ordered In0.75Ga0.25As (I4/mmm) by MN15-L → electronic DOS in a window of about ±0.2 eV centered on the Fermi energy 0.548 states/eV per atom
cubic Laves phase uranium dialuminide, +3% uniaxial strain along [001] by optB88-vdW → electronic DOS in a window of about ±0.2 eV centered on the Fermi energy 1.791 states/eV per atom, spin polarization near the Fermi level 38.63 %, maximum local spin moment 2.171 μ_B